Simulation summary

gaseous GeHMe2Cl⁻, doublet, anion of: chlorodimethylgermane; ωB97X-D3(BJ) (remark: the ion is at best metastable); Hirshfeld spin density on each methyl ligand: 0.06; Hirshfeld spin density on Cl: 0.17